First-principles data

- SnMoS4, atomically thin sheet, in-plane strain: +0.8%, biaxial: PET-MAD-S 1.6 (machine-learned potential) E_strained − E_unstrained 1.488 meV atom⁻¹, mean in-plane stress (σ_xx + σ_yy)/2 (negative in compression) 0.851 N/m
- Pb6SSeTe4 (Cm, #8), under biaxial strain of -3% in the (100) plane: DFT-r2SCAN E_strained − E_unstrained 19.72 meV atom⁻¹, average in-plane stress (σ_xx + σ_yy)/2 (tensile > 0) -3.535 GPa
- Ta2N (P-31m, #162), -2.4% [1-100] uniaxial strain: HSE12 (remark: doubtful) E_strained − E_unstrained 9.753 meV atom⁻¹
- InGa7Te3Se5 (P3m1), +3% biaxial strain in the (0001) plane: PET-OMat-S+D3(BJ) (machine-learned potential) E_strained − E_unstrained 12.93 meV atom⁻¹, average in-plane stress (σ_xx + σ_yy)/2 (tensile > 0) 2.440 GPa
- Ba4SnGe3O12 (P1, #1), under biaxial strain of -2% in the (001) plane: DFT-HSE06 (remark: doubtful: two programs disagree under PBEsol) E_strained − E_unstrained 5.184 meV atom⁻¹
- Tl2MnSnTe4 (I-42m), +2% biaxial strain in the (001) plane, other dimensions held: MACE-MPA-0 (machine-learned potential) E_strained − E_unstrained 3.439 meV atom⁻¹, average in-plane stress (σ_xx + σ_yy)/2 (tensile > 0) 0.768 GPa
- SiC (P3m1, #156), +2% [1-100] uniaxial strain: PET-OMAD-S (machine-learned potential) E_strained − E_unstrained 5.676 meV atom⁻¹, σ_uniaxial (tensile > 0) 8.704 GPa
- β-MoSi2 (P6_222, #180), -1.5% [0001] uniaxial strain: SOGGA11 E_strained − E_unstrained 3.049 meV atom⁻¹, σ_uniaxial (tensile > 0) -4.781 GPa
- Hf3Ti3CoSeS (P-6), -0.8% biaxial strain in the (0001) plane: PET-OMAD-S (machine-learned potential) E_strained − E_unstrained 1.059 meV atom⁻¹, average in-plane stress (σ_xx + σ_yy)/2 (tensile > 0) -1.286 GPa
- MnCoGe (P63/mmc), -2.25% uniaxial strain along [11-20], other dimensions held: DFT-HSE06 (remark: doubtful) E_strained − E_unstrained 5.515 meV atom⁻¹, σ_uniaxial (tensile > 0) -6.309 GPa
- Sr2CaBi2 (Cmc2_1, #36), under biaxial strain of +3% in the (001) plane: DFT-PBEsol E_strained − E_unstrained 8.333 meV atom⁻¹, average in-plane stress (σ_xx + σ_yy)/2 (tensile > 0) 1.277 GPa
- InMn2Rh3 (P4/mmm, #123), -0.8% [001] uniaxial strain: MACE-MPA-0 (machine-learned potential) E_strained − E_unstrained 0.344 meV atom⁻¹, σ_uniaxial (tensile > 0) -0.934 GPa